First-principles data

LiRb5O2Te (space group P4/mmm, tetragonal) by r2SCAN+rVV10 → E_above_hull 41 meV per atom, E_coh per atom 2.83 eV per atom, mass density 3.41 g/cc, spin-orbit-corrected formation energy per atom -1.275 eV per atom
AlIr5Nb4 (space group P4/mmm, tetragonal) by r2SCAN meta-GGA → second-order elastic constant C11 452 GPa, second-order elastic constant C12 151 GPa, second-order elastic constant C13 199 GPa, second-order elastic constant C33 445 GPa, second-order elastic constant C44 141 GPa, second-order elastic constant C66 76.0 GPa